DFT results

With r2SCAN, we obtain for Ni$_{2}$PdPt$_{6}$ (C2/m, #12) an average Bader volume of Ni of 10.3 Å3, an average Bader volume of Pd of 14.2 Å3 and an average Bader volume of Pt of 16.0 Å3. Calculations on YSbS (P4/nmm, #129) with r2SCAN yield an average Bader volume of Y of 15.4 Å3, an average Bader volume of Sb of 28.1 Å3 and an average Bader volume of S of 28.1 Å3. Calculations on Y$_{4}$Bi$_{2}$PTe (P2/m, #10) with r2SCAN+rVV10 yield an average Bader volume of Y of 16.7 Å3, an average Bader volume of Bi of 42.7 Å3, an average Bader volume of P of 34.5 Å3 and an average Bader volume of Te of 39.8 Å3. Calculations on NaAlSiS$_{4}$ (Cmcm, #63) with r2SCAN yield an average Bader volume of Na of 9.5 Å3, an average Bader volume of Al of 5.4 Å3, an average Bader volume of Si of 5.8 Å3 and an average Bader volume of S of 33.7 Å3.